First-principles data

* 6 Zn atoms clustered on an α-cristobalite SiO₂(101) surface having 4.9 single surface hydroxyls (one OH per Si) per nm², most stable configuration found, no reaction with the surface: rev-vdW-DF2 (remark: the same calculation in r2SCAN+rVV10 missed its lab check) binding energy per atom against isolated adatoms (positive if bound) 0.14 eV, energy per atom relative to the bulk metal 0.84 eV, binding energy per atom against free atoms (positive if bound) 0.26 eV, energy to split into adsorbed clusters of 4 and 2 atoms 0.28 eV, energy to split into adsorbed clusters of 3 and 3 atoms 0.53 eV
* reaction Cu(C2H5)* → Cu* + C2H5* on Al/Cu-terminated η2-CuAl(001) (axes b < c < a): optB88-vdW//rev-vdW-DF2 (remark: the same calculation in rev-vdW-DF2 missed its lab check) activation barrier from the adsorbed reactant 0.56 eV
* HfSiO4 (space group I41/amd), La on Hf's site next to Si on Hf's site, charge -2, C1 symmetry, atom: the defect's Si, with 3 O as neighbours: r²SCAN single-atom (Einstein) wavenumber (stiffest axis, with all other atoms held) 497 cm-1, single-atom (Einstein) wavenumber (middle axis, with all other atoms held) 405 cm-1, single-atom (Einstein) wavenumber (softest axis, with all other atoms held) 376 cm-1
* Al substituting for Ru at the Σ3 (112)[1-10] symmetric tilt grain boundary in CsCl-type RuAl, substituting for Ru 1.3 Å from the boundary plane, one antisite atom per 0.87 nm²: r²SCAN (remark: not checked against measurements; the host has moments that may be an artifact) segregation energy from a substitutional site in bulk RuAl (negative if bound) -0.51 eV
* (0001)-oriented wurtzite Al₀.₆₇Sc₀.₃₃N between short-circuited titanium-terminated TiN(111) electrodes, 8 cation planes thick, ordered alloy with zigzag chains of the rarer cation, rock-salt TiN strained to fit the film, abrupt single-domain model, with Mo in place of the metal of the electrode's first plane at its top interface: PBEsol with a finer k-mesh on r²SCAN+rVV10 geometries (remark: not checked against measurements; the electrode is strained by up to 5.6%; an electrode reconstructed) energy difference between the polarities (polarized up minus down) -0.53 J/m²
* monoclinic hafnium(IV) oxide, Rh substitutional on Hf (RhHf), charge +1, spin 1, about C1 symmetry, nucleus: Hf with 7 O at 2.02 to 2.30 Å, 3.45 Å from the atom with the most spin: r²SCAN on HSE06 geometries (remark: hardly checked against measurements for such a metal; the isotropic part lacks core polarization) isotropic ¹⁷⁷Hf hyperfine coupling a 4.72 MHz, axial ¹⁷⁷Hf hyperfine coupling b (A∥ = a + 2b) 0.68 MHz
* the gas-phase dissociative electron attachment e⁻ + Ge(OH)(iPr-amd) → Ge(OH) + iPr-amd⁻, iPr-amd: N,N'-diisopropylacetamidinato: ωB97M-V//ωB97X-D3(BJ) (remark: not checked against measurements) thermochemical threshold energy at 0 K 1.81 eV
* hexagonal gallium mononitride, pair made of interstitial F and a P substitutional on N (Fᵢ–P_N), total spin moment of 1 μB in the 0 charge state and 0 μB in the -1 charge state: r²SCAN (remark: one charge is never the lowest (negative U); such energies were too low in their lab check) vertical emission energy if radiative (electron capture at charge 0) 0.83 eV, vertical photoionization energy (hole release from charge 0) 1.53 eV